La2Ni4CuSi3 [P-4m2] by PBEsol+SOC => density of states within about 0.2 eV of the Fermi level 0.716 states/eV per atom
hcp Ta [P6_3/mmc] by DFT-LDA => density of states within about 0.2 eV of the Fermi level 1.239 states/eV per atom
Cr2ScGe2 [I4/mmm] by DFT-LDA => density of states within about 0.2 eV of the Fermi level 0.516 states/eV per atom, largest spin moment on one atom 2.774 μB
ordered Mg0.25Cd0.25Hg0.5S [P4mm] by BEEF-vdW => volume 21 Å³ per atom
YKCl2Br2 [R3m] by HSE06@PBE => calculated band gap 5.6 eV
fcc Ar [Fm-3m] by HSE06+D3 => calculated smallest direct gap 10.18 eV; vs measured: band gap 14.16 eV (solid, 4.2 K, exciton absorption series limit)
H8N2ClF [F-43m], at 2.5 GPa by DFT (PBEsol) => electron effective mass 0.43 electron masses
CdSe [Fm-3m], +3.6% shear strain between [110] and [001] by AM05 => density of states within about 0.2 eV of the Fermi level 0.307 states/eV per atom, mean Fermi velocity 4.015 10⁵ m/s
Y4FeNi3 [I4/mmm] by DFT (PBEsol) => lowest optical phonon at the zone centre (negative if imaginary) 54.76 cm⁻¹
Pb2RuLiO6 [R3] by MS-B86bl => density of states within about 0.2 eV of the Fermi level 0.220 states/eV per atom, spin polarisation near the Fermi level -5.19 %, largest spin moment on one atom 1.248 μB
Ni3HgAlGa [Pmmm], +1% biaxial strain in the (001) plane, other dimensions held by DFT (PBEsol) => density of states within about 0.4 eV of the Fermi level 0.489 states/eV per atom, energy relative to the unstrained cell 2.535 meV/atom, mean in-plane stress, positive in tension 3.301 GPa
In3AuNd [I4mm] by DFT (PBEsol) => magnetic moment 0.7 μB per atom
SrRuS3 [Pnma] by MACE-MPA-0 (machine-learned potential) => volume 20 Å³ per atom
BiIn2Zr12As [Fm-3] by DFT (PBEsol) (remark: doubtful: the average over energy may be far from the value at the Fermi level itself, and can even change the other way) => density of states within about 0.4 eV of the Fermi level 1.156 states/eV per atom
α-PbO, +6.75% shear strain between [100] and [001] by rVV10 => electron effective mass 0.32 electron masses
Ca2LaBiO6 [C2/m] by SevenNet-0 (machine-learned potential) => formation energy -2.4 eV per atom
W5Se8 [C2/m] by PET-MAD-S 1.6 (machine-learned potential) => volume 20 Å³ per atom
WV2HfO10 [P4], at 10 GPa by DFT-LDA => calculated band gap 1.0 eV
CdO [Fm-3m] by r2SCAN meta-GGA => density of states within about 0.2 eV of the Fermi level 0.120 states/eV per atom
RuIr5Ta2Ge4 [I4/mmm], +0.8% biaxial strain in the (001) plane by r2SCAN meta-GGA => density of states within about 0.4 eV of the Fermi level 0.448 states/eV per atom, energy relative to the unstrained cell 2.652 meV/atom, mean in-plane stress, positive in tension 3.501 GPa
NiAgCu2In2 [P3m1] by rMS-RPBEl => density of states within about 0.2 eV of the Fermi level 0.305 states/eV per atom
Al3P2As [C2/m], C2/m order by HSE03 (remark: doubtful: it includes the strain energy of another functional's geometry) => energy relative to the Immm order 0.056 meV/atom
Ti2WGa2 [P4/mbm] by optB86b-vdW => density of states within about 0.2 eV of the Fermi level 0.618 states/eV per atom
GaCoRuZr [F-43m] by MACE-MPA-0 (machine-learned potential) => lowest optical phonon at the zone centre (negative if imaginary) 181.6 cm⁻¹